First-principles data

freestanding (101)-oriented tetragonal ZrO2 (P42/nmc) thin film with a thickness of 5 cation layers, indexed on a 3.6 × 3.6 × 5.2 Å cell, with 6 H2O taken up on each face per 45 Å² cell
functional: r2SCAN+rVV10
remark: the same calculation in HSE06 missed its lab check; some molecules are loosely bound and turn easily; sensitive to the arrangement of H; the k-mesh can miss a band edge
ionisation energy I from bulk Ev (mean of top and bottom faces): 5.79 eV